formula	symmetry	system	method	remark	result
strontium magnesium phosphide SrMg₅P₄	P3̄m1	-	MACE-MPA-0 (machine-learned potential)	without LO-TO splitting	ω_max(Γ) 321 cm^-1
HfZrS3	C2/m	+1.6% uniaxial strain along [100]	r2SCAN	-	volume per atom 20.3 Å³ per atom